- clean Cu(111) surface versus an a-SiO2 surface with 4.1 OH groups per nm², initial uptake of dicarbonyl(methylcyclopentadienyl)(nitrosyl)molybdenum with no inhibitor, precursor at 10 Pa: transition-state theory on r2SCAN+rVV10 (no better than guessing on published processes) (remark: this method missed its lab check on sticking probabilities; first steps on ideal surfaces, not a film's selectivity; one patch of a glass that a learned potential made; the limits are for a further step that takes 1 s or no time; the slab has a lower form; this approach missed its lab check on selectivity) lower limit of log10 r_uptake(Cu(111)) − log10 r_uptake(SiO2) at 350 °C 9.3, maximum log10 ratio of uptake rates, Cu(111) over SiO2, at 350 °C (upper bound) 10.6